Calculated properties

Q: What does r2SCAN give for Sc2ZnS (Cmcm, no. 63)?
A: The volume is 18.5 Å³/atom.

Q: What does r2SCAN give for ordered Hf0.5Zr0.5I4 (P2/c, no. 13)?
A: The volume is 43.9 Å³/atom.